First-principles data

We ran r²SCAN on Ba2MgPt3Ga4 [P-4m2] and found that its average QTAIM charge of Ba is 1.26 e, its average QTAIM charge of Mg is 1.45 e, its average QTAIM charge of Pt is -1.37 e and its average QTAIM charge of Ga is 0.04 e. We ran r2SCAN+rVV10 on FrMnCmSe3 [Cmcm] and found that its average QTAIM charge of Fr is 0.81 e, its average QTAIM charge of Mn is 1.03 e, its Bader partial charge averaged over Cm sites is 1.75 e and its average QTAIM charge of Se is -1.20 e.